Simulation summary

TiN(111), with a full layer of O in the places of the next N, and H on one O in three, carrying the product of O-H* + CoCp2 → O-Co(C5H5)* + CpH, reaction Co(C5H5)* + H2 → CoH(C5H5)* + H* (with that H on an atom that held the fragment), 0.93 nm² cell
functional: optB88-vdW//r2SCAN+rVV10
remark: not checked against measurements; the precursor's own reaction is doubtful; the reference surface isn't in its lowest form
activation barrier from the adsorbed state: 0.55 eV
ETS relative to the separated reactants: 0.41 eV
adsorbed-product state energy with respect to the isolated reactants: 0.21 eV

aminated monoclinic HfO2(001), with 3.8 bridging NH2 and 3.8 bridging OH per nm², reaction N-H* + Ru(EtCp)2 → N-Ru(EtCp)* + EtCpH (Ru(EtCp)2 = bis(ethylcyclopentadienyl)ruthenium), 1.06 nm² cell
functional: HSE06-D3(BJ)//r2SCAN+rVV10
remark: r2SCAN+rVV10 missed its lab check on barriers; crowded by its periodic images; the slab has a lower form
activation barrier from the adsorbed state: 2.62 eV

amorphous SiO2 slab terminated by 4.1 F per nm², reaction RuCp2 → Ru(C5H5)* + C5H5* (opening one of the surface's Si-O bonds; RuCp2 = bis(cyclopentadienyl)ruthenium), 1.45 nm² surface unit cell
functional: optB88-vdW//r2SCAN+rVV10
remark: r2SCAN+rVV10 missed its lab check on barriers; one patch of a glass that a learned potential made; the slab has a lower form
activation barrier from the adsorbed state: 3.25 eV
ETS relative to the separated reactants: 2.44 eV